Task: estimate the hybrid DFT (HSE06) result for an oxygen monovacancy paired with a fluorine dopant on an oxygen site in bixbyite yttria (charge 0, spin 1/2, about C1 symmetry, nucleus: Y with 5 O at 2.21 to 2.36 Å, 3.88 Å from the atom with the most spin) (remark: hardly checked against measurements for such a metal; the orbital term is left out, and may be large; the isotropic part lacks core polarization).
Answer: ⁸⁹Y principal hyperfine coupling constant (smallest in magnitude) 6.20 MHz, ⁸⁹Y hyperfine A-tensor eigenvalue of second-largest magnitude 14.0 MHz and ⁸⁹Y hyperfine A-tensor eigenvalue of largest magnitude 16.0 MHz